LiBaBi (P-6m2) was studied in PET-MAD-S 1.6 (machine-learned potential), where its volume equals 33.8 Å³/atom.

cubic W4GaSe8 (#216) was studied in r²SCAN (remark: doubtful: it includes the strain energy of another functional's geometry), where its formation energy equals -0.51 eV/atom.

monoclinic Ga4AlPAs4 (#8) (+0.75% biaxial strain in the (001) plane) was studied in PBEsol, where its mean electron effective mass equals 0.06 m_e.

rhombohedral Zr2Rh4AlSb (#166) was studied in PBEsol, where its formation energy equals -0.83 eV/atom.

Within r²SCAN, tetragonal Pb2ZrHfO6 (#123) is found to have a calculated smallest direct gap of 2.908 eV.

VSnS4 (Cmmm) (at 1 GPa) was studied in MS2, where its net magnetic moment equals 0.18 μB/atom.

Within r²SCAN, orthorhombic Nb3MoRu4 (#47) (at 10 GPa) is found to have a density of states within about 0.2 eV of the Fermi level of 1.090 states/eV per atom.

hexagonal Cu2CoSe3 (#187) was studied in PBE, where its net magnetic moment equals 0.32 μB/atom.

rhombohedral ScIn3O6 (#146) (-1% uniaxial strain along [11-20]) was studied in MACE-MPA-0 (machine-learned potential), where its volume equals 12.9 Å³/atom.

HfPtSe2Te2 (P2/m) (at 1 GPa) was studied in PBE+D3(BJ), where its density of states within about 0.2 eV of the Fermi level equals 0.312 states/eV per atom.

SnSiC2 (P63mc) (-1% uniaxial strain along [0001]) was studied in PBE, where its lattice constant a equals 3.346 Å, its lattice constant c equals 10.94 Å, its density equals 5.349 g/cm³, its mean distance to the nearest neighbour equals 1.960 Å, its shortest distance from C to its first shell of neighbours equals 1.859 Å and its longest distance from C to its first shell of neighbours equals 2.199 Å.

monoclinic HfMoO5 (#12) (Cm order with 86% unlike pairs) was studied in PBEsol (remark: doubtful), where its mean electron effective mass equals 0.82 m_e.